Calculated properties

Calculations on interstitial Co in monoclinic HfO2 (P21/c) (net spin 2 μB at charge +3 and 1 μB at charge +2) with DFT (r2SCAN) (remark: the host also self-traps holes; such barriers missed their lab check, and real ones can be far lower) yield a classical hole capture barrier at charge +2 from the configuration coordinate diagram of 0.01 eV and an Eb (Marcus), hole capture, q = +2 of 0.01 eV.